Compound & System & Functional & Remark & net Bader charge per unit area of the lower WSi$_{2}$ [e/nm²] & Electrons lost per unit area by the TiN (Bader analysis, negative if gained) [e/nm²] & net Bader charge per area of the upper WSi$_{2}$ [e/nm²] \\
\hline
the C11b WSi2(110) / 4 atomic planes of rock-salt TiN(001) / C11b WSi2(110) junction & listed from the bottom up, matched at 6:12:6 surface cells, strained by up to 2.3%, each crystal's close-packed rows turned from the last one's by 3° then 3° & r²SCAN & an idealized interface & -1.2 & 2.5 & -1.2 \\